DFT results

HSE gives CsHO (#62) an atomic volume of 19 Å3/atom.